formula  symmetry  case  theory  remark  result
single Mo adatom on 4H-SiC(0001), with one H on each top Si atom  -  surface reaction allowed  HSE06+D3(BJ)//r2SCAN+rVV10  the same calculation in r2SCAN+rVV10 missed its lab check; it reacts with the surface, and a lower structure may well be missing; the program warned about an electronic state  energy released on adsorbing a free atom from vacuum (positive if exothermic) 1.51 eV
regular O atom near the interface of HfO2/SiO2 on Si(001)  -  2.2 Å into the amorphous SiO2 from interface 4, the lower (001) face of Si against SiO2, total charge +1, reaction: H in a bond of the channel → H on the interface's O  HSE06 + transition-state theory with a kT/h prefactor  one path at one site in one model; not checked against measurements  common logarithm of the forward rate coefficient in s⁻¹, with zero-point correction, at 125 °C -0.3; common logarithm of the forward rate coefficient in s⁻¹, with zero-point correction, at 400 °C 5.3; decadic logarithm of the ZPVE-corrected rate constant of the reverse reaction in s⁻¹ at 125 °C -0.6; decadic logarithm of the ZPVE-corrected rate constant of the reverse reaction in s⁻¹ at 400 °C 5.2
amorphous InGaZnO4 of low density (5.24 g/cm³)  -  In atom (bonded to 5 O; 3.26 Å from the defect) at interstitial H (charge -1; as a hydroxyl; nearest metals Ga at 2.5 Å, In at 2.6 Å, In at 2.9 Å, Ga at 2.9 Å and In at 3.0 Å)  HSE06 on r2SCAN geometries  such values missed their lab check, which had only other elements; a learned potential made the glass; metals trap two of the electrons, and in HSE06 such forms are almost never as stable as charge +1; includes a lasting rearrangement of the glass  QCC C_Q for In-115 149 MHz
hydroxylated (101) face of α-cristobalite SiO₂ with 4.9 OH nm⁻² present as single silanols  -  band of the O-H stretch of weakly hydrogen-bonded OH bonded to Si (2 modes per cell) at the reacting site before the step O-H* + SiMe2(NMe2)2 → O-SiMe(NMe2)2* + CH4, cell covering 1.6 square nanometres  r2SCAN+rVV10  not checked against measurements  IR intensity per cell with the field normal to the surface 35 km/mol
Rh bulk  Fm-3m  etch reaction Rh(s) + 2 HCl(g) + PMe3(g) → RhCl2(PMe3)(g) + H2(g)  RPBE//r2SCAN+rVV10  only r2SCAN+rVV10 has a lab check's verdict  overall ΔE per removed atom 0.05 eV
hydroxylated m-ZrO₂(1̄11) with 4.5 bridging OH groups per nm²  -  reaction O-H* + O-Hf(NEtMe)3* → (O)2Hf(NEtMe)2* + HNEtMe (later ligand exchange; following O-H* + Hf(NEtMe)4 → O-Hf(NEtMe)3* + HNEtMe; the grafted Hf is bonded to two O of the surface), cell cross-section 1.33 nm² parallel to the surface  RPBE//r2SCAN+rVV10  r2SCAN+rVV10 missed its lab check on barriers  activation energy barrier (E_a) 0.69 eV; energy barrier of the reverse surface reaction, from adsorbed products 0.48 eV
amorphous Ga-Zn-O with Ga:Zn = 2:1  -  Ga atom (bonded to 5 O; to 4 O without the defect; 3.84 Å from the defect) at interstitial H (charge -1; as H on metal; nearest metals Ga at 1.6 Å, Ga at 1.9 Å, Ga at 2.6 Å, Zn at 2.7 Å and Zn at 3.2 Å)  r²SCAN  such values missed their lab check; a learned potential made the glass; usually not the lowest form at this charge  ⁷¹Ga NMR quadrupolar coupling parameter C_Q -10.6 MHz; η_Q 0.87
the second transition state in the aqueous cleavage of the Si-F bond of Si(OH)2F-F by acid hydrolysis with H3O⁺  -  3 further explicit waters, etchant at 1 mol/L, associative path; at this point: 2 H transfers  B3LYP-D4/C-PCM  -  d(Si–F) for the bond to the leaving group 1.749 Å; imaginary-mode frequency ν_i (magnitude) 654 cm⁻¹
CHCC(ads) → CH(ads) + C2(ads) on CoSi₂(111) (Si termination, Si precoverage 16.1 nm⁻²)  -  1.12 nm² of surface per periodic cell  harmonic transition-state theory on optB88-vdW//rev-vdW-DF2  the same calculation in rev-vdW-DF2 missed its lab check on clean surfaces' barriers; the barrier may be too high, as the path starts above the reactants' lowest state; the surface itself rearranges  log10 of the forward rate constant in s⁻¹ at 200 °C -13.9; log10 of the forward rate constant in s⁻¹ at 300 °C -9.2; log10 of the forward rate constant in s⁻¹ at 400 °C -6.0
reaction NH₂OH + Si(OH)(NHSiH₃)₃ → Si(OH)(ONH₂)(NHSiH₃)₂ + SiH₃(NH₂) in aqueous solution  -  in pure water, 1 M undissociated molecules, continuum solvation only  PBE0-D3(BJ)/SMD//B3LYP-D4  checked against only a few measurements  ΔG_rxn at 25 °C -19.3 kJ/mol
SrRh₂P₂  I4/mmm  r2SCAN-relaxed structure  PBEsol + Boltzmann transport with a constant relaxation time  the same calculation in r2SCAN missed its lab check on Hall coefficients for a constant mean free path; the mean Hall coefficient's sign depends on the scattering that is assumed  ordinary Hall effect (OHE) coefficient in a weak a-axis magnetic field at 295 K (negative for electrons) 0.351 ×10⁻¹⁰ m³/C; low-field ordinary R_H (295 K, H ∥ c) 0.539 ×10⁻¹⁰ m³/C; directionally averaged low-field Hall coefficient R_0 at T = 295 K 0.414 ×10⁻¹⁰ m³/C
the reaction Cu(acac)2(g) + 2 [AlI3]2(g) + 4 H2(g) → CuAl2(s) + 2 Al(acac)I2(g) + 8 HI(g)  -  acac: acetylacetonate  rev-vdW-DF2  this method missed its lab check, putting depositions too far uphill  reaction energy (electronic) 3.34 eV; ΔG at 200 °C with each gas at 1 bar 0.96 eV; ΔG at 300 °C with each gas at 1 bar 0.52 eV; ΔG at 400 °C with each gas at 1 bar 0.10 eV
amorphous In-Ga-O with In:Ga = 1:2  -  O atom (bonded to 2 In and 2 Ga at 1.88 to 2.39 Å), quenched, defect-free, sample ID 1  r²SCAN  such values missed their lab check; a learned potential made the glass  ¹⁷O C_Q -2.74 MHz; η_Q 0.39
amorphous In-Zn-O with In:Zn = 1:3  -  In atom (bonded to 6 O at 2.08 to 2.41 Å), quenched, defect-free, sample ID 4  HSE06 on r2SCAN geometries  such values missed their lab check, which had only other elements; a learned potential made the glass  QCC C_Q for In-115 117 MHz
gaseous PH2Et  -  name: ethylphosphine  binary-encounter-Bethe (BEB) theory on Hartree-Fock orbitals with an ωB97M-V threshold  not checked against measurements  Maxwell-averaged electron ionisation rate coefficient ⟨σv⟩ at T_e = 2 eV 2.8e-16 m³/s; Maxwell-averaged electron ionisation rate coefficient ⟨σv⟩ at T_e = 3 eV 2.2e-15 m³/s; Maxwell-averaged electron ionisation rate coefficient ⟨σv⟩ at T_e = 5 eV 1.4e-14 m³/s; Maxwell-averaged electron ionisation rate coefficient ⟨σv⟩ at T_e = 10 eV 7.1e-14 m³/s
the reaction C2* → 2 C* on Si/Ti-terminated C54-TiSi2(131) (axes a < b < c)  -  -  harmonic transition-state theory on rev-vdW-DF2  this method missed its lab check on barriers; the saddle has no imaginary mode on a rigid slab; the surface itself rearranges; a much lower path may exist  log10 of the forward rate constant in s⁻¹ at 200 °C -4.4; log10 of the forward rate constant in s⁻¹ at 300 °C -1.4; log10 of the forward rate constant in s⁻¹ at 400 °C 0.8